Task: estimate the DFT-r2SCAN result for MoW<sub>2</sub>Ti<sub>3</sub>B<sub>4</sub> in Amm2, No. 38 (remark: +1.78 eV on another face).
Answer: adsorption energy of H less that of OH by r2SCAN 1.17 eV

Q: What does DFT-r2SCAN give for CoTaSi in Pnma, No. 62 (remark: +0.82 eV on another face)?
A: The adsorption energy of H less that of OH by r2SCAN is 0.26 eV.